Simulation summary

formula & case & theory & remark & e²qQ/h of ⁷³Ge [MHz] & Voronoi spin population of the atom [electrons] \\
\hline
α-quartz GeO$_2$ & nearest-neighbor V$_\text{O}$–Hf$_\text{Ge}$ pair, charge +1, spin 1/2, about C1 symmetry, nucleus: Ge with 4 O at 1.73 to 1.75 Å, 3.19 Å from the atom with the most spin & r2SCAN on HSE06 geometries & this charge is never the stable one & 8.46 & 0.014 \\